formula  case  theory  remark  result
freestanding (110)-oriented Hf₀.₅Zr₀.₅O₂ thin film 4 cation layers thick, cut from the ferroelectric orthorhombic Pca2_1 phase  polar axis: c, ordering: alternate Hf and Zr planes, adsorbates: none  r²SCAN+rVV10  not checked against measurements  average surface M–O_2c bond length 2.00 angstrom; average Bader charge of surface O_2c -1.25 e; average surface M–O_3c bond length 2.10 angstrom; average Bader charge of surface O_3c -1.31 e
a free-standing (111) film of 5 cation layers cut from polar orthorhombic (Pca21) ZrO2  polar axis c, 1×2 cell, with 3 × (OH⁻ added on the positive face and H⁺ added on the negative face) per 92 Å² cell  r²SCAN+rVV10  not checked against measurements  ⟨M–O⟩ bond length of 2-coordinated O at the positive polar (P⁺) termination 2.04 angstrom; average net atomic charge (Bader) of oxygen with 2 cation neighbors at the polarization's positive face -1.29 e; ⟨M–O⟩ bond length of 3-coordinated O at the positive polar (P⁺) termination 2.19 angstrom; average net atomic charge (Bader) of oxygen with 3 cation neighbors at the polarization's positive face -1.33 e; ⟨M–O⟩ bond length of 4-coordinated O at the positive polar (P⁺) termination 2.19 angstrom; average net atomic charge (Bader) of oxygen with 4 cation neighbors at the polarization's positive face -1.34 e